DFT results

YGe2 (Cmcm) | the RPA on the rivals' mixture (on r²SCAN's orbitals) | energy above the rivals' mixture by the RPA 39 meV per atom